Computed values

compound	symmetry	system	method	calculated band gap Eg [eV]
CsAgTeCl6	P312, #149	-	DFT (LDA)	2.14
AuIn2SnBi(11-20) surface	P3m1, #156	6.8 Å thin film	DFT-PBEsol	0.00